Computed values

HSE06 on r2SCAN geometries predicts that an O atom (bonded to 3 In and 1 Zn; 3.69 Å from the defect) at interstitial H (charge +1; as a hydroxyl; nearest metals In at 2.6 Å, In at 2.6 Å, In at 2.8 Å, Zn at 2.9 Å and Zn at 3.1 Å) in amorphous indium-zinc oxide (1:1 In:Zn) (remark: such values missed their lab check; a learned potential made the glass) has a ¹⁷O C_Q of -3.23 MHz.